DFT results

Task: estimate the MS1 result for CsC2O2 in #12 (+2.4% uniaxial strain along [010]) (remark: doubtful: it relaxed to a cell whose proportions differ from the given one's by over 8%).
Answer: strain energy 0.592 meV/atom and uniaxial normal stress (compression negative) 0.550 GPa

Q: What does PET-OMAD-S (machine-learned potential) give for Cs4TlI4Cl in #79 (+1.6% uniaxial strain along [100], other dimensions held)?
A: The strain energy is 0.858 meV/atom and the uniaxial normal stress (compression negative) is 0.329 GPa.

Q: What does PET-OMat-S (machine-learned potential) give for MgPtPd2 in #123 (+1% biaxial strain in the (001) plane)?
A: The strain energy is 0.821 meV/atom and the average in-plane stress (tensile positive) is 0.744 GPa.

Q: What does AM05 give for In2BP3 in #119 (-3.6% biaxial strain in the (001) plane, other dimensions held)?
A: The strain energy is 31.52 meV/atom and the average in-plane stress (tensile positive) is -7.440 GPa.

Task: estimate the r2SCAN meta-GGA result for emplectite (CuBiS2) (-2.4% uniaxial strain along [001]).
Answer: strain energy 2.129 meV/atom and uniaxial normal stress (compression negative) -1.277 GPa

Task: estimate the PET-OMat-S (machine-learned potential) result for magnesium boronitride (Mg3BN3) in #194 (-0.8% biaxial strain in the (10-10) plane).
Answer: strain energy 0.802 meV/atom and average in-plane stress (tensile positive) -1.341 GPa

Q: What does vdW-DF3-opt1 give for indium mononitride (InN) in #216 (-1.5% biaxial strain in the (110) plane)?
A: The strain energy is 5.479 meV/atom and the average in-plane stress (tensile positive) is -3.558 GPa.

Q: What does MS1 give for Ga2Se2Te in #109 (+3% biaxial strain in the (100) plane)?
A: The strain energy is 9.624 meV/atom and the average in-plane stress (tensile positive) is 1.463 GPa.